crystal  symmetry  functional  result
Al3CoMn2  P4/mmm  r2SCAN+SOC  orbital moment of Mn for c-axis magnetisation 0.018 μB; orbital moment of Co for c-axis magnetisation 0.010 μB; orbital moment μL of Mn for spins parallel to the a axis 0.012 μB; orbital moment μL of Co for spins parallel to the a axis 0.016 μB
Na2MgMn2O6  R-3  r2SCAN+SOC  orbital moment of Mn for c-axis magnetisation -0.014 μB; orbital moment of O for c-axis magnetisation 0.002 μB; orbital moment μL of Mn for spins parallel to the a axis -0.012 μB; orbital moment μL of O for spins parallel to the a axis 0.002 μB
FeBaSi3  I4mm  r2SCAN+SOC  orbital moment of Fe for c-axis magnetisation 0.049 μB; orbital moment μL of Fe for spins parallel to the a axis 0.072 μB
PtVGe  P2_1/m  r2SCAN+SOC  V orbital moment for magnetization along the b axis 0.015 μB; orbital moment of V with magnetisation in the [1 0 0.08] direction 0.023 μB